- Ba3Cu6SiGe2 in C2/m: HSE06 volume 22.2 Å³/atom
- BaYCu2Si2 in P-3m1: HSE06 (remark: doubtful: it includes the strain energy of another functional's geometry) formation energy -0.51 eV/atom
- Ba2In2O5 in P21/c: HSE06 onset of strong absorption (10 per μm) 4.154 eV, reflectance at 589 nm 7.967 %, refractive index at 589 nm 1.786, extinction coefficient at 589 nm 0.000, refractive index at 193 nm 1.944, extinction coefficient at 193 nm 0.313
- WTaMoCo5 in Cm: PET-OMat-S (machine-learned potential) shear modulus (Hill average) 85.18 GPa, Young's modulus (Hill average) 228.4 GPa, Poisson's ratio (Hill average) 0.341, longitudinal speed of sound in a polycrystal 5.323 km/s, transverse speed of sound in a polycrystal 2.615 km/s, elastic Debye temperature 375.8 K
- CoPt2Ni5 in I4/mmm: OFR2 (remark: doubtful: it includes the strain energy of another functional's geometry) formation energy -0.02 eV/atom
- GdY2Ag3In3 in Amm2, -0.5% (001) biaxial strain: PBEsol volume 22.5 Å³/atom
- Pb2ScBiO6 in Fm-3m: SevenNet-0 (machine-learned potential) formation energy -1.61 eV/atom
- Sc2TaVO8 in Amm2: r2SCAN (remark: doubtful) hole mass (harmonic mean over directions) 2.148 m_e